Simulation summary

With PBEsol, we obtain for Ac2SeSBr2 [P-4m2] (+1.5% biaxial strain in the (001) plane) (remark: without LO-TO splitting) an ω_max(Γ) of 207 cm-1.
Calculations on NiLuF₆ [R3̄, #148] (using the LuRhF₆ cell parameters) with PBEsol (remark: without LO-TO splitting) yield an ω_max(Γ) of 586 cm-1.
Calculations on orthorhombic-II zirconia with r²SCAN+D3(BJ) (remark: without LO-TO splitting) yield an ω_max(Γ) of 698 cm-1. As measured, ZrO2 (monoclinic, P21/c) has a highest zone-centre phonon of 757 cm⁻¹ (highest Raman-active mode, Raman spectroscopy).
With r²SCAN, we obtain for MgKRbH₄ [I4mm, #107] (at a pressure of 5 GPa) (remark: without LO-TO splitting) an ω_max(Γ) of 1347 cm-1.